Calculated properties

Task: estimate the r2SCAN result for PtSe [R3m] (+3% biaxial strain in the (0001) plane).
Answer: lowest q = 0 optical phonon frequency ν_opt (minus sign if imaginary) 73.87 cm-1

Q: What does PBEsol give for CsK3S2 [P-4m2]?
A: The lowest q = 0 optical phonon frequency ν_opt (minus sign if imaginary) is 55.30 cm-1, the mean high-frequency relative permittivity is 3.320, the direction-averaged lattice contribution to the thermal conductivity at 300 K is 0.912 W m-1 K-1, the phonon thermal conductivity κph in the plane normal to c at 300 K is 0.987 W m-1 K-1, the κph ∥ c at 300 K is 0.763 W m-1 K-1 and the Tr(κL)/3 at 300 K with zero isotopic mass variance is 0.913 W m-1 K-1.

Q: What does HSE06 give for Fr2CsAuF6 [Fm-3m] (remark: doubtful: the run may have ended in a false, metastable or unconverged electronic or spin state)?
A: The lowest q = 0 optical phonon frequency ν_opt (minus sign if imaginary) is -2238 cm-1.

Q: What does rVV10 give for In2CdF4 [I4/mmm] (+3.6% biaxial strain in the (001) plane)?
A: The lowest q = 0 optical phonon frequency ν_opt (minus sign if imaginary) is 46.67 cm-1.

Q: What does PET-OMAD-S (machine-learned potential) give for VSbO5 [C2/c]?
A: The lowest q = 0 optical phonon frequency ν_opt (minus sign if imaginary) is 16.74 cm-1.

Task: estimate the LDA result for nickel monoboride (NiB) [P63/mmc].
Answer: lowest q = 0 optical phonon frequency ν_opt (minus sign if imaginary) 226.5 cm-1

Task: estimate the PBEsol result for BaSrPtCl [P21/m].
Answer: lowest q = 0 optical phonon frequency ν_opt (minus sign if imaginary) 49.99 cm-1

Q: What does MACE-MPA-0+D3(BJ) (machine-learned potential) give for InGaAsSb [Pmm2]?
A: The lowest q = 0 optical phonon frequency ν_opt (minus sign if imaginary) is 35.60 cm-1.